Calculated properties

According to r2SCAN+rVV10, the (010) surface of cadmium tellurite in #61 has a surface energy γ of 0.62 J m⁻². According to r2SCAN+rVV10, the (121) surface of CdAsP in I212121 has a surface energy γ of 0.71 J m⁻². At the r2SCAN+rVV10 level, the (021) surface of Li₂B (lithium boride) in #63 shows a surface energy γ of 0.44 J m⁻². At the DFT (r2SCAN) level, the (120) surface of Cu2CdSiS4 in Pmn21 shows a surface energy γ of 0.31 J m⁻². At the DFT (r2SCAN) level, the (0001) surface of PtTe (platinum telluride) in #166 shows a surface energy γ of 0.14 J m⁻². According to DFT (r2SCAN), the (111) surface of RhIrP in F-43m has a surface energy γ of 1.87 J m⁻². According to DFT (r2SCAN), the (112) surface of CoNi₅Si₂ (cobalt nickel silicide) in #123 has a surface energy γ of 2.09 J m⁻². At the DFT (r2SCAN) level, the (101̄4) surface of Ba₄Pt₉Au₃ intermetallic in #166 shows a surface energy γ of 0.92 J m⁻². At the DFT (r2SCAN) level, the (110) surface of YZr2N3 in I4/mmm shows a surface energy γ of 1.34 J m⁻². According to DFT (r2SCAN), the (111) surface of SrLa₄Pb₂GeBi in #12 has a surface energy γ of 0.82 J m⁻². According to DFT (r2SCAN), the (100) surface of Cs₂LuGaO₄ (cesium lutetium gallium oxide) in #9 has a surface energy γ of 0.74 J m⁻². Experimentally, SiC (phase not stated) has a mean surface energy of 2.8 J/m² (ceramic). At the r2SCAN+rVV10 level, the (21-30) surface of 2H-SiC in P63mc shows a surface energy γ of 3.07 J m⁻². At the DFT (r2SCAN) level, the (100) surface of GeSeS in #24 shows a surface energy γ of 0.40 J m⁻². At the r2SCAN+rVV10 level, the (101̄1) surface of Pt₃NiGe₄Te₄ in #146 (spin-paired calculation) shows a surface energy γ of 0.97 J m⁻². According to r2SCAN+rVV10, the (010) surface of Zn₄BiSb₇ (zinc bismuth antimonide) in #4 has a surface energy γ of 0.39 J m⁻². At the r2SCAN+rVV10 level, the (0001) surface of In₂Nb₂CS₂ in #166 shows a surface energy γ of 0.38 J m⁻².